r2SCAN+rVV10 predicts that a sheet of Pt2SSe3 (space group P2/m) (2 layers) (remark: doubtful) has a density of states within about 0.2 eV of the Fermi level of 0.100 states/eV per atom.
DFT (LDA) gives a (110) slab of Ge2 W1 (space group I4/mmm) (14.0 Å thin film) a density of states within about 0.2 eV of the Fermi level of 0.600 states/eV per atom.
DFT (PBE) gives a (100) film of HfTiGeSi3 (about 9 Å thick (on the ordered crystal's own axes), with Pd for the outermost Ge) a density of states within about 0.2 eV of the Fermi level of 0.552 states/eV per atom.
DFT (PBEsol) gives Cu1 Ga1 Te2 (space group R-3m) a density of states within about 0.2 eV of the Fermi level of 0.587 states/eV per atom and a mean Fermi velocity of 7.185 10⁵ m/s.
DFT (PBE) predicts that the (0001) surface of Pb3Sn (space group P63/mmc) (5.6 Å film) (remark: doubtful) has a density of states within about 0.2 eV of the Fermi level of 0.583 states/eV per atom.
DFT (LDA) predicts that C2 Ge1 Si5 (space group Cm) has a density of states within about 0.2 eV of the Fermi level of 0.252 states/eV per atom.
DFT (PBEsol) gives a (001) slab of rock salt ZrN (space group Fm-3m) (9.1 Å thin film) a density of states within about 0.2 eV of the Fermi level of 0.441 states/eV per atom.
DFT (PBE) gives a (111) slab of Ni1 Ti2 (space group Fm-3m) (16.7 Å thin film) a density of states within about 0.2 eV of the Fermi level of 1.668 states/eV per atom.
DFT (r2SCAN) predicts that the (001) surface of Co3Ni2 (space group C2/m) (7.7 Å film) has a density of states within about 0.2 eV of the Fermi level of 1.005 states/eV per atom, a spin polarisation near the Fermi level of -73.11 % and a largest spin moment on one atom of 1.979 μB.
DFT (PBEsol) predicts that Nb1 O4 V1 (space group Imm2) has a density of states within about 0.2 eV of the Fermi level of 0.252 states/eV per atom, a spin polarisation near the Fermi level of 75.36 % and a largest spin moment on one atom of 1.155 μB.
DFT (PBEsol) predicts that a (100) slab of Hf1 Si2 Zr1 (space group Pmn2_1) (7.5 Å thin film) has a density of states within about 0.2 eV of the Fermi level of 0.451 states/eV per atom.
DFT (LDA) gives a (0001) slab of rhombohedral Bi (space group R-3m) (15.3 Å thin film) (remark: doubtful) a density of states within about 0.2 eV of the Fermi level of 0.144 states/eV per atom.
DFT (PBE) gives the (110) surface of FeNiZnSn (space group P4mm) (4.3 Å film) a density of states within about 0.2 eV of the Fermi level of 0.800 states/eV per atom, a spin polarisation near the Fermi level of -27.85 % and a largest spin moment on one atom of 2.531 μB.
DFT (PBE) gives a (11-20) slab of Bi1 Pd1 (space group P6_3/mmc) (4.3 Å thin film) a density of states within about 0.2 eV of the Fermi level of 0.623 states/eV per atom.
DFT (r2SCAN) predicts that the (11-20) surface of FeMnSSe (space group R3m) (3.5 Å film) (remark: doubtful) has a density of states within about 0.2 eV of the Fermi level of 0.402 states/eV per atom and a spin polarisation near the Fermi level of 62.19 %.
r2SCAN+rVV10 gives a (100) slab of Co2 Ni1 Si6 (space group I4/mmm) (3.8 Å thin film) a density of states within about 0.2 eV of the Fermi level of 0.484 states/eV per atom.